1. SrPdPO5 in C2/c, No. 15, Li_i^{×}, 32-atom cell, from the pure elements: hybrid DFT (HSE06) (remark: doubtful: it includes the strain energy of another functional's geometry) formation energy E_f -3.3 eV
2. Cs2Li2HfSe4 in C222, neutral O interstitial, 36-atom cell, from the pure elements: DFT-PBEsol formation energy E_f -1.6 eV
3. Zr2V3Al in R-3m, neutral V-on-Al antisite, 24-atom cell, from the pure elements: PET-OMAD-S (machine-learned potential) formation energy E_f 1.0 eV
4. Mg2PtGaO6 in R3, neutral Mg vacancy (site 1 of 2), 40-atom cell, from the pure elements: DFT-PBEsol formation energy E_f 7.7 eV
5. PdAgTl2Cl6 in Fm-3m, No. 225, V_Ag^{×}, 40-atom cell, from the pure elements: r2SCAN+SOC (remark: doubtful: it includes the strain energy of another functional's geometry) formation energy E_f 0.5 eV
6. ScNb2Rh9 in P4/mmm, No. 123, Nb_Sc^{×}, 48-atom cell, from the pure elements: r2SCAN+SOC (remark: doubtful: it includes the strain energy of another functional's geometry) formation energy E_f 0.1 eV
7. In3PAsSb in Pm, No. 6, V_As^{×} (site 2 of 2), 24-atom cell, from the pure elements: OFR2 (remark: doubtful: it includes the strain energy of another functional's geometry) formation energy E_f 2.5 eV
8. CoCl3, neutral Cl vacancy in a sheet, 32-atom cell, Cl-rich: DFT (LDA) (remark: doubtful) formation energy E_f 2.8 eV
9. Hf4PdCu in P4/mmm, No. 123, Pd_Cu^{×}, 54-atom cell, from the pure elements: DFT-PBEsol formation energy E_f -1.0 eV
10. Ca3GaN in Pm-3m, No. 221, V_Ga^{×}, 35-atom cell, from the pure elements: hybrid DFT (HSE06) (remark: doubtful: it includes the strain energy of another functional's geometry) formation energy E_f 0.6 eV
11. Na3VBr6 in C2, neutral Br vacancy (site 2 of 3), 30-atom cell, from the pure elements: r2SCAN+D3(BJ)-ATM formation energy E_f 2.2 eV
12. NpAl3 in Pm-3m, No. 221, Np_Al^{×}, 32-atom cell, Al-rich: PET-OMat-S (machine-learned potential) formation energy E_f 0.8 eV